{"compound": "HfThSi2O8", "space_group": "I-4m2", "method": "DFT-PBEsol", "mean clamped-ion dielectric constant": 3.887, "zero-frequency electronic refractive index (directional average)": 1.972, "birefringence (ne − no)": 0.060}
{"compound": "Hf2Pd(100) slab", "space_group": "I4/mmm", "system": "film 6.5 angstroms in thickness", "method": "r2SCAN+D3(BJ)", "remark": "doubtful: it includes the strain energy of another functional's geometry", "surface energy per unit area [J/m²]": 2.4}